DFT results

| Formula | Space group | System | Functional | Remark | Result |
|---|---|---|---|---|---|
| scission of surface-bound Al(C2H5)F into surface-bound AlF and C2H5 on the Al/Ni termination of NiAl(110) | - | - | rev-vdW-DF2 | this method puts whole depositions too far uphill | reaction energy (each species adsorbed separately) 0.76 eV |
| CH3C(CH)(CH3)NH2/Ru(0001) adsorption system | - | - | optB88-vdW//rev-vdW-DF2 | the same calculation in rev-vdW-DF2 missed its lab check | formation energy (against CH4(g), NH3(g) and H2(g)) 1.82 eV |
| monoclinic zirconium oxide | No. 14 | Nb_Zr-H_i complex, charge 0, C1 symmetry, local vibrational mode: the 2nd highest of 3 | r2SCAN | - | isotope shift of the harmonic wavenumber (D in place of the defect's H) -330.7 cm-1; harmonic H/D wavenumber ratio (D in place of the defect's H) 1.374 |
| (-111) surface of β-ZrF4 | - | reaction Zr(CH3)3* + F* → Zr vacancy + ZrF(CH3)3(g) at a top Zr atom (originally bonded to 6 F), 1.80 nm² slab cell | r2SCAN+rVV10 | not checked against measurements | desorption energy of the etch product 2.00 eV |
| (3 NH2 + 1 NH3) per 4 top Al atoms on AlN(0001) | - | reaction N-H* + Ru(tmm)(CO)3 → N-Ru(CO)3(tmm·H)* (with one of the surface's NH2 pulled off it and onto the Ru in the product's settled form, so that the unit has no bond to the surface; Ru(tmm)(CO)3 = tricarbonyl(trimethylenemethane)ruthenium), in-plane cell area 1.00 nm² | HSE06-D3(BJ)//r2SCAN+rVV10 | r2SCAN+rVV10 missed its lab check on barriers; a lower path may exist; other bonds change too; the polar slab has an unscreened field | activation barrier (from the adsorbed state) 2.70 eV; transition-state energy (relative to the separated reactants) 2.17 eV |
| bare Cu(111) slab | - | P atom (in Cl2OP; bonded to O and 2 Cl, and to Cu of the surface) of reacted POCl3 (split into Cl2OP (on Cu) and Cl (on Cu)), coverage = 1.14/nm2 | r2SCAN+rVV10 | other products may be lower | bond length P-O 1.52 Å; shortest bond length P-Cl 2.05 Å; longest bond length P-Cl 2.18 Å; bond length P-Cu (to the surface) 2.20 Å; height above the adsorbate-free surface's top heavy atom 2.0 Å |
| Al(CH3O)I2 surface species on an Al3Ta(110) slab with aluminum termination | - | - | optB88-vdW//rev-vdW-DF2 | the same calculation in rev-vdW-DF2 missed its lab check | adsorption energy (negative if bound) -3.08 eV; formation energy (against Al(s), CH4(g), H2O(g), HI(g) and H2(g)) -4.79 eV |
| an adlayer of atomic I on Ni-terminated δ-Ni2Si(100) (axes b < a < c) | - | 1.05 nm² cell | RPBE//rev-vdW-DF2 | not checked against measurements | mean formation energy per adsorbate (1.0 per nm², against I2(g)) -1.54 eV; mean formation energy per adsorbate (1.9 per nm², against I2(g)) -1.51 eV; mean formation energy per adsorbate (2.9 per nm², against I2(g)) -1.38 eV; mean formation energy per adsorbate (3.8 per nm², against I2(g)) -1.25 eV; mean formation energy per adsorbate (4.8 per nm², against I2(g)) -1.15 eV; mean formation energy per adsorbate (5.7 per nm², against I2(g)) -1.01 eV |
| aqueous speciation reaction [B(OH)3] + H2O = [B(OH)4]^- + H^+ | - | - | PBE0-D3(BJ)/SMD//B3LYP-D4 with no outer waters and a literature proton hydration energy | the same calculation in ωB97M-V/SMD missed its lab check; the method's mean absolute error on like measurements is 4.1 log units | pKa at 25 °C 15.4 |
| single Al adatom on free-standing graphene containing a reconstructed V2(555-777) divacancy | - | - | HSE06+rVV10 on r2SCAN+rVV10 geometries | not checked against measurements | barrier to pass through the sheet from where it lands 4.29 eV |
| an isolated pair of neutral Ar and Se atoms | - | lowest electronic state found, relative to the separate atoms | scalar-relativistic r2SCAN | not checked against measurements | interaction energy (0.2 Å apart) 11288.1 eV; interaction energy (0.25 Å apart) 6906.8 eV; interaction energy (0.3 Å apart) 4481.1 eV; interaction energy (0.35 Å apart) 3073.0 eV; interaction energy (0.4 Å apart) 2209.7 eV; interaction energy (0.45 Å apart) 1626.0 eV |
| Ca-doped wurtzite ZnO with Ca on 8.33% of cation sites | - | (0001) growth plane, +1% biaxial strain, disorder represented by a single quasi-random Zn44Ca4O48 supercell | r2SCAN | not checked against measurements | longitudinal sound speed along c at open circuit 6.05 km/s |
| amorphous-SiO2/β-Ga2O3(-201) stack | - | Ga atom (bonded to 6 O at 1.87 to 2.12 Å; 2.5 Å into the β-Ga2O3 from the interface) in a stack | HSE06 ΔSCF | atoms' shifts narrowly missed their lab check; one small model of the interface | core-level Ga 2p binding-energy shift (relative to the mean line inside the β-Ga2O3) -0.15 eV |
| isolated neutral Br–Kr atom pair | - | zero of energy at infinitely separated atoms, lowest electronic state obtained | scalar-relativistic LDA | not checked against measurements | interaction energy (0.3 Å apart) 8077.2 eV; interaction energy (0.35 Å apart) 5455.3 eV; interaction energy (0.4 Å apart) 3792.6 eV; interaction energy (0.45 Å apart) 2707.7 eV; interaction energy (0.5 Å apart) 2003.7 eV; interaction energy (0.6 Å apart) 1115.5 eV |
| amorphous 1:1:4 indium-gallium-zinc oxide | - | O atom (bonded to 4 Zn at 1.94 to 2.02 Å), defect-free, melt-quenched sample 2 | r2SCAN with semicore states | such values missed their lab check; a learned potential made the glass | quadrupole coupling C_Q of ¹⁷O 2.66 MHz |
| La-doped wurtzite GaN with La on 8.33% of cation sites | - | (0001) film, -2% biaxial strain, one Ga44La4N48 SQS, single-domain | r2SCAN+rVV10 | not checked against measurements | piezoelectric constant e33 0.66 C/m²; piezoelectric constant e31 -0.65 C/m²; piezoelectric constant e15 -0.51 C/m²; piezoelectric constant e31,f of a clamped film -0.86 C/m² |